First-principles data

Compound; Symmetry; Case; Method; Result
Na2CO3; No. 12; -1.2% (001) biaxial strain; rSCAN; calculated bandgap energy 4.49 eV
VZrS2Se2; No. 156; -; DFT (LDA); "DOS within ~0.2 eV of EF 0.393 states/eV per atom; spin polarization near the Fermi level 50.78 %; largest atomic spin magnetic moment 1.008 μB"
BaAl2; No. 227; -; PET-OMat-S (machine-learned potential); E_f -0.20 eV/atom
Al2PAs; No. 156; -1% (0001) biaxial strain; CHGNet 0.3.0 (machine-learned potential); V/N 21.8 Å3/atom